Calculated properties

BuPO3H2 adsorbed on Mo(110), with half a layer of O in threefold hollows (2×1), coverage 0.55 per nm², intact
functional: rev-vdW-DF2
remark: at best metastable, as a reacted form is lower in r2SCAN+rVV10
shortest interfacial O-Mo bond, adsorbate O to substrate Mo: 2.18 Å

acetone adsorbed on bare β-Mo2N(001), coverage 0.69 per nm², intact
functional: rev-vdW-DF2
remark: the surface is metastable, as it has a lower form
shortest interfacial O-Mo bond, adsorbate O to substrate Mo: 2.14 Å